DFT results

Compound & Symmetry & System & Theory & Remark & Fermi contact hyperfine coupling a_iso of ¹⁷O [MHz] & b(¹⁷O) in A∥ = a + 2b [MHz] & Quadrupolar coupling constant χ of oxygen-17 [MHz] & Voronoi spin population of the atom [electrons] \\
\hline
monoclinic HfO2 & P21/c & S on O's site, charge +1, spin 1/2, on the O site with 3 Hf at a mean 2.08 Å, about C1 symmetry, nucleus: O with 3 Hf at 2.07 to 2.14 Å, 2.58 Å from the atom with the most spin & DD-PBE0 on HSE06 geometries & this charge is never the stable one & -5.54 & -4.47 & -1.33 & 0.026 \\